compound & space group & system & functional & E$_{surf}$ [J m-2] \\
\hline
Co$_2$NiSi$_6$ & Immm, orthorhombic & (1 0 0) surface plane, 3.8 Å thick film & MACE-MPA-0 (machine-learned potential) & 1.52 \\